Calculated properties

Q: What does GLLB-SC give for a sheet of CdTiCl6 (+1.6% biaxial strain in its plane)?
A: The computed E_gap is 3.7 eV.